Calculated properties

1. Ti2CuSi2 (P4/mbm): r²SCAN volumetric mass density 5.05 g/cc, energy above the lowest-energy combination of other phases 80 meV/atom, energy of cohesion 5.10 eV/atom, density of states at the Fermi level 0.50 per eV per atom